formula	space group	functional	result	experiment
PdS₂Sn	#166	GGA-PBEsol	bulk modulus K 95 GPa	-
alpha-Ti	-	HSE12	theoretical bandgap 0.0 eV	band gap = 0 eV (a metal, no gap)
Nb₂Si	#140	PBEsol+DMFT	largest lasting magnetic moment of any d shell in the paramagnetic regime 0.074 Bohr magnetons; instantaneous d-shell moment (maximum over sites) 1.734 Bohr magnetons; quasiparticle mass renormalization 1.104	-
InGa7Se6S2	P3m1	MS2	theoretical smallest valence-to-conduction band gap at the same k-point 1.339 eV	-